Computed values

Formula & System & Theory & Remark & Shortest bond from adsorbate Mo to surface Ta [Å] \\
\hline
Mo(C$_6$H$_6$)$_2$ adsorbed on bare θ-TaN(0001), ending in Ta & coverage 1.12 × 10¹⁴ cm⁻², molecular state & vdW-DF2 & partly dissociated, with a bond stretched by over 18%; the surface is metastable, as it has a lower form & 2.96 \\